A Si atom (in H5O3Si2; bonded to 3 H and Si) of the adsorbed product of the step O-SiH2(SiH3)* + O3 → O-SiH(SiH3)(OOOH)* (earlier: Si3H8 binds at O-H and loses SiH3 as SiH4) on α-cristobalite SiO2(101) with 4.9 Q³ silanols/nm² (at a coverage of 0.61/nm²) was studied in HSE06 ΔSCF on r²SCAN+rVV10 geometries (remark: its lab check passed, but had no case like this; the product may have lower forms), where its Si 2p3/2 core ionization energy (relative to the vacuum level of the surface with no adsorbate, calibrated using one experimental peak) equals 106.04 eV and its ΔE_B(Si 2p3/2) relative to the substrate line equals -2.65 eV.

Within rev-vdW-DF2, atomic B on the Ru(10-15) stepped surface (boron in the energetically favored site, area density 1.0 nm⁻²) is found to have a B height above the topmost atoms of the clean surface of -0.06 Å, a d_min(B–Ru) of 2.08 Å and an AIM atomic charge q_B of -0.06 e.

The reaction Si-CH3 + CH3OH → Si-OCH3 + CH4 of one molecule with one Si-CH3 bond in organosilicate glass (SiCOH) with CH3/Si = 1 (Si22C22O33H66 model) (at the bond with the lowest TS energy found) was studied in r²SCAN+rVV10 (remark: barely checked against measurements; the glass is a bond-switching model; probably about 0.2 eV too low, to judge by coupled cluster on molecules), where its activation energy E_a from the lowest-energy pre-reaction state at the bond equals 1.82 eV.

Within transition-state theory with Eckart tunneling on PW6B95-D3(BJ)//ωB97X-D3(BJ), the reaction of Ga(CH3)3 with HBr to form Ga(CH3)2Br and CH4 in the gas phase (remark: the same calculation in ωB97M-V missed its lab check on rates) is found to have a log10(k_∞/cm³ molecule⁻¹ s⁻¹) at 100 °C of -14.9, a log10(k_∞/cm³ molecule⁻¹ s⁻¹) at 200 °C of -14.5, a log10(k_∞/cm³ molecule⁻¹ s⁻¹) at 300 °C of -14.2 and a log10(k_∞/cm³ molecule⁻¹ s⁻¹) at 400 °C of -14.0.

the reaction of Pt(CH3O)F5 with CH3OH to form Pt(CH3O)2F4 and HF in the gas phase was studied in ωB97X-D3(BJ), where its Pt-O distance (new bond, first product) equals 1.94 Å, its Pt-O Mayer BO (bond formed, product 1) equals 0.78, its Hirshfeld partial charge on the Pt atom of the first product equals 0.80 e, its H-F bond length in the second product (bond formed by the reaction) equals 0.93 Å and its H-F Mayer BO (bond formed, product 2) equals 0.97.

Within DFT-r2SCAN, a Ga atom (bonded to 4 O; 2.92 Å from the defect) at an O vacancy holding two H (charge 0; as two H on metals; the missing O was bonded to 3 Ga; nearest metals Ga at 2.1 Å, Ga at 2.3 Å, Ga at 2.9 Å, Zn at 3.0 Å and Ga at 3.2 Å) in amorphous 1:4:1 indium-gallium-zinc oxide (remark: such values missed their lab check; a learned potential made the glass; includes a lasting rearrangement of the glass) is found to have a C_Q (e²qQ/h) of ⁷¹Ga of -16.8 MHz and an EFG asymmetry parameter η of 0.64.

Within LAK on r²SCAN geometries, an O atom (bonded to 3 Ga and 1 Zn at 1.91 to 2.39 Å) in amorphous Ga-Zn oxide (Ga:Zn = 5:1) (defect-free, quenched sample 7) (remark: such values missed their lab check; a learned potential made the glass) is found to have a C_Q (e²qQ/h) of ¹⁷O of 2.65 MHz.

the aqueous cleavage of the Ge-Si bond of GeF3-SiH3 (a cluster model of SiGe) by water (3 further explicit waters, in pure water, associative path) was studied in PBE0-D3(BJ)/SMD//B3LYP-D4 (remark: this method missed its lab check), where its ΔG‡(TS1) relative to separated reactants (Ge–O formation + 2 H transfers, 25 °C) equals 57.2 kJ mol⁻¹, its ΔG(TS2, Ge–Si cleavage + H transfer) vs. separated reactants at 25 °C equals 179.8 kJ mol⁻¹ and its relative free energy of the product complex (PC) at 25 °C, with the sum of the isolated reactants set to zero equals 5.7 kJ mol⁻¹.

An F atom (in F5W; bonded to W, and to Al of the surface; F-W 2.12 Å, F-surface Al 1.78 Å) of reacted WF6 (split into F5W (on Al and O) and F (on Al)) on clean surface of Al2O3 in the amorphous phase (at a coverage of 0.90/nm²) was studied in HSE06 ΔSCF on r²SCAN+rVV10 geometries (remark: its lab check passed, but had no case like this; one small patch, and a learned potential made the glass; other products may be lower; less sure, as electrons probably drifted into a level that the hole pulls down), where its F 1s core ionization energy (relative to the vacuum level of the surface with no adsorbate, calibrated using one experimental peak) equals 692.70 eV.

Within r²SCAN on HSE06 geometries, a pair made of a substitutional scandium impurity at the aluminum site and a substitutional beryllium impurity at the aluminum site (ScAl–BeAl) in wurtzite AlN (space group P6_3mc) (charge 0, spin 1/2, about C1 symmetry, nucleus: Al with 4 N at 1.86 to 1.89 Å, 1.89 Å from the atom with the most spin) is found to have a ²⁷Al C_Q of 3.98 MHz and a Voronoi atomic spin population ρ of -0.003 electrons.

Within r²SCAN+rVV10, a C atom (bonded to O and 2 C) of intact adsorbed acetylacetone (enol) on adsorbate-free Pt(111) (at a coverage of 0.94/nm²) is found to have a length of the C–O bond of 1.31 Å, a shortest C–C bond length of 1.43 Å, a d_max(C–C) of 1.49 Å and a height h above the top non-H atom of the adsorbate-free slab of 2.7 Å.

Within PBE0-D3(BJ)/SMD//B3LYP-D4 with 12 explicit outer waters, the aqueous equilibrium [HfF3(H2O)5]⁺ + F⁻ ⇌ [HfF4(H2O)4] + H2O (remark: the same calculation in ωB97M-V/SMD missed its lab check; the method's mean absolute error on like measurements is 3.3 log units) is found to have a log K for binding at 25 °C of 3.3.

O loss from MoO2* to form MoO* and O* on the Si-terminated (112) facet of tetragonal-phase MoSi2 already carrying 16.9 Si adatoms per nm² (slab area 1.24 × 10⁻¹⁴ cm² per cell) was studied in harmonic transition-state theory on rev-vdW-DF2 (remark: this method missed its lab check on clean surfaces' barriers; the surface itself rearranges; the layer rearranges into a lower form than its reference; the layer has a lower arrangement that the search missed; the barrier may be far too high, as the path may not begin at the reactant's lowest pose; the saddle has no imaginary mode on a rigid slab; counts from the reactant's rearranged layer), where its log₁₀ of the forward rate constant k_f (s⁻¹) at 200 °C equals 9.2, its log₁₀ of the forward rate constant k_f (s⁻¹) at 300 °C equals 9.8, its log₁₀ of the forward rate constant k_f (s⁻¹) at 400 °C equals 10.2 and its lg(k_rev/s⁻¹) at 300 °C, site-normalised, unit coverages equals 9.3.

The reaction Pb (adatom) + Si (top layer) → Pb (top layer) + Si (adatom) (an adatom's exchange into the top layer) on bare Si0.75Ge0.25(001)-2×1 surface, epitaxially strained to silicon (−1.0%) (slab model with a 2.36 nm² lateral cell) was studied in RPBE//r²SCAN+rVV10 (remark: not checked against measurements; a structure isn't fully relaxed; one random arrangement of the alloy), where its activation energy equals 1.31 eV and its reverse activation energy equals 0.93 eV.

Within HSE06 on r²SCAN geometries, an O atom (bonded to 3 In and 1 Ga; to 2 In and 1 Ga without the defect; 3.77 Å from the defect) at interstitial H (charge +1; as a hydroxyl; nearest metals Ga at 2.4 Å, In at 2.6 Å, In at 2.8 Å, In at 2.9 Å and Zn at 3.2 Å) in amorphous In-Ga-Zn oxide (In:Ga:Zn = 10:1:1) (remark: such values missed their lab check; a learned potential made the glass; includes a lasting rearrangement of the glass) is found to have a C_Q (e²qQ/h) of ¹⁷O of -2.90 MHz.

Within DFT-r2SCAN, an O atom (bonded to 4 In; 3.06 Å from the defect) at an O vacancy holding two H (charge +2; as one H on metal and a hydroxyl; the missing O was bonded to 3 In and 1 Zn; nearest metals In at 2.1 Å, In at 2.1 Å, In at 2.6 Å, Zn at 2.9 Å and In at 3.2 Å) in amorphous In-Zn oxide (In:Zn = 2:1) (remark: such values missed their lab check; a learned potential made the glass; the sign means little, as η is near 1) is found to have a C_Q (e²qQ/h) of ¹⁷O of 2.03 MHz and an EFG asymmetry parameter η of 0.94.

A pair made of a substitutional antimony impurity and a substitutional gold impurity (SbSi–AuSi) in diamond cubic Si (space group Fd-3m) (charge -1, spin 1/2, about Cs symmetry, nucleus: Si with 3 Si at 2.32 to 2.37 Å and 1 Au at 2.37 Å, 2.37 Å from the atom with the most spin, mean of 2 alike) was studied in DFT-HSE06 (remark: the isotropic part lacks core polarization), where its ²⁹Si A-tensor principal component of least magnitude equals -86.9 MHz, its ²⁹Si principal hyperfine coupling constant (intermediate in magnitude) equals -88.4 MHz and its ²⁹Si HF tensor principal value A_ii (largest in magnitude) equals -153 MHz.

Ta substituting for Rh at the Σ3 (111)[1-10] symmetric tilt grain boundary in RhAl with the CsCl structure (one impurity atom per 0.61 nm²) was studied in DFT-r2SCAN (remark: not checked against measurements; the fracture surfaces are metastable), where its ΔW_sep per solute atom (Rice-Wang), solute at the most stable site of either fracture surface, negative for embrittlement equals -0.66 eV, its Δ(2γ_int), solute at its most stable site on either fracture surface equals -0.17 J/m^2 and its fracture-surface segregation energy, lowest over the sites of both surfaces, relative to substitutional solute in bulk RhAl (negative = attractive) equals -2.39 eV.

one Nb atom replacing one Si atom 1.5 Å under the Si-terminated (011) face of IrSi (shortest axis b, longest axis c) was studied in BEEF-vdW on rescaled rev-vdW-DF2 geometries (remark: the same calculation in rev-vdW-DF2 missed its lab check on pure metals; a whole plane shifted sideways, so it may depend on the slab's size), where its ΔE_sub (Nb from Nb(s), Si to Si(s)) equals 1.30 eV.

the gas-phase channel AlCl2(NiPr2)⁺ → AlCl2 + NiPr2⁺ (rearranged structure) was studied in ωB97M-V//ωB97X-D3(BJ) (remark: not checked against measurements), where its dissociation energy at 0 K equals 0.78 eV.

An O atom (bonded to 1 In, 1 Ga and 1 Zn at 1.85 to 2.05 Å) in amorphous In-Ga-Zn oxide (In:Ga:Zn = 2:1:3) (defect-free, quenched sample 5) was studied in r²SCAN with semicore states (remark: such values missed their lab check; a learned potential made the glass), where its C_Q (e²qQ/h) of ¹⁷O equals 4.87 MHz.

Within PBEsol ΔSCF on r²SCAN geometries, a substitutional gold impurity at the gallium site (AuGa) in zinc-blende GaAs (space group F-43m) (charge -2, atom: As with 3 Ga at 2.41 Å and 1 Au at 2.48 Å, 2.5 Å from the defect) (remark: such values missed their lab check; one k-point can split like atoms by about 0.3 eV) is found to have a change in arsenic 3d binding energy from its perfect-crystal value of -0.79 eV.

CH3-precovered (8.6 nm⁻²), Al-terminated Al3Ta(110) with adsorbed AlI3 (slab area 1.4 × 10⁻¹⁴ cm² per cell) was studied in rev-vdW-DF2 (remark: the layer has a lower arrangement that the search missed), where its q_ads (Bader) equals 0.03 e, its ΔΦ (after minus before adsorption) equals 0.94 eV and its maximum harmonic vibrational wavenumber of the adsorbate equals 364 cm^-1.

Within DFT-HSE06, Ru on Ti's site in tetragonal SrTiO3 (space group I4/mcm) (charge +1, spin 3/2, about C1 symmetry, nucleus: O with 1 Ru at 1.90 Å, 1 Ti at 2.09 Å and 2 Sr at 2.72 Å, 1.9 Å from the atom with the most spin) (remark: some of the distortion may be the host's own) is found to have a spin-up minus spin-down p occupation in the atom's PAW sphere of 0.133 electrons.

Within LAK on r²SCAN geometries, silicon-doped c-BN (F-43m) (Si on 3.12% of B sites, 2.7×10²¹ Si atoms per cm³) (neutral dopants in a periodic supercell, undoped r2SCAN lattice parameters, without SOC) (remark: the same calculation in HSE06 missed its lab check) is found to have a calculated Δ(E_C − E_V) of the pristine host with the same density n of jellium-compensated electrons of -0.047 eV, an electron optical mass in the jellium-doped pure host at equal carrier density of 0.448 m0 and a bare plasma energy of the jellium-doped host at the same electron density of 2.86 eV.

Within DFT-r2SCAN, Be on Ga's site next to Zn on Ga's site in wurtzite GaN (space group P63mc) (net spin 1 μB at charge -1 and 0 μB at charge -2) (remark: the pair isn't bound at some charges; such energies were too low in their lab check) is found to have a vertical photoluminescence energy for electron capture at charge -1 of 1.36 eV and an optical ionization energy (vertical) for hole detrapping from charge -1 of 1.01 eV.

Within r²SCAN with semicore states, an O atom (bonded to 3 In at 2.04 to 2.18 Å) in amorphous 4:1:1 indium-gallium-zinc oxide (no defects, quench #6) (remark: such values missed their lab check; a learned potential made the glass) is found to have a C_Q (e²qQ/h) of ¹⁷O of 5.77 MHz.

the fragmentation CHCHCHCHC(a) → CHCHC(a) + C2H2(a) on (210)-oriented HfSi with silicon termination (axis convention b < c < a) was studied in harmonic transition-state theory on RPBE//rev-vdW-DF2 (remark: a much lower path may exist), where its log₁₀ of the forward rate constant k_f (s⁻¹) at 200 °C equals -5.2, its log₁₀ of the forward rate constant k_f (s⁻¹) at 300 °C equals -2.1, its log₁₀ of the forward rate constant k_f (s⁻¹) at 400 °C equals 0.2 and its lg(k_rev/s⁻¹) at 300 °C, site-normalised, unit coverages equals 1.5.

Within r²SCAN+rVV10, wurtzite AlN alloyed with Zn and Hf at 16.7% and 16.7% of the cation sites, respectively (+2% biaxially strained (0001) film, disorder represented by a single Al32Zn8Hf8N48 SQS, concerted polarization flip through the flat-layered hexagonal structure) is found to have an anion switching displacement relative to the cations (mean) of 1.033 Å and an effective charge of an anion over its travel of -3.03 e.

N on O's site near the interface of amorphous SiO2 on amorphous InGaZnO4 (5.5 Å into the amorphous SiO2 from interface 1, at a site bonded to 2 Si, Fermi level at the VBM of amorphous InGaZnO4, against N2 molecules and O2 molecules) was studied in DFT-r2SCAN (remark: one site in one model; not checked against measurements), where its E_f (q = +1) equals 5.27 eV, its E_f (q = 0) equals 5.30 eV and its E_f (q = -1) equals 7.26 eV.

Within ωB97M-V//ωB97X-D3(BJ), the gas-phase insertion WH2Cp2 + SiHCl → WH(SiH2Cl)Cp2 (remark: this method missed its lab check on transition metals' reaction enthalpies) is found to have a Δ_rH(298 K) of -241.9 kJ mol⁻¹, a Δ_rG(100 °C, 1 bar) of -175.3 kJ mol⁻¹, a Δ_rG(200 °C, 1 bar) of -156.8 kJ mol⁻¹, a Δ_rG(300 °C, 1 bar) of -138.3 kJ mol⁻¹ and a Δ_rG(400 °C, 1 bar) of -119.9 kJ mol⁻¹.

the reactant-side complex along the gas-phase abstraction path from Ga(C2H5)3 + CH3 to Ga(C2H4)(C2H5)2 + CH4 (spin-1/2 state) was studied in ωB97M-V//ωB97X-D3(BJ) (remark: not checked against measurements), where its 298 K enthalpy referenced to the isolated reactants equals -21.7 kJ mol⁻¹.